Computed values

1. the aqueous cleavage of the Si-N bond of Si(OH)3-N(CH3)SiH3 (a cluster model of SiCN) by HF, 3 further explicit waters, etchant at 1 mol/L, associative path: PBE0-D3(BJ)/SMD//B3LYP-D4 (remark: this method missed its lab check; the change with temperature is unreliable; ωB97M-V's Si-N barriers are far below those from measured etch rates) per-bond log10 TST rate (rate in s⁻¹) for 1 M etchant at T = 80 °C 5.1